LaPS (Pnma), nitrogen on the sulfur site (N_S), 4c site (0.49, 0.25, 0.68), most favorable growth conditions for this defect
functional: r²SCAN with HSE06 band edges
remark: further charges may be stable
formation energy for EF in the middle of the band gap: 2.29 eV